Computed values

DFT-r2SCAN gives Ag in the symmetric tilt Σ3(111)/[11̄0] GB of fcc Cu (solute at its minimum-energy site, area per solute 0.66 nm²) a shortest Ag-Cu distance from the solute of 2.58 Å, a Bader charge of the Ag solute of -0.17 e and a Voronoi volume of the Ag solute of 12.3 Å³.